## thermal ALD of CoAl on Al/Co-terminated CoAl(110) from Co(EtCp)2, then AlH(CH3)2, doses: 10 Pa for 2 s then 100 Pa for 10 s, with 5 s purges
a mean-field microkinetic model on r2SCAN+rVV10//rev-vdW-DF2 (worse than guessing on published processes) results
remark: this model missed its lab check; the model has no sink for the precursor's carbon, so any that stays limits growth; the slab's lower magnetic state isn't used; the cycles deposit an excess of the co-reactant's metal, with solid C favoured; the co-reactant alone keeps depositing its own metal
net growth per cycle of aluminum at a deposition temperature of 300 °C: 54 atoms/nm²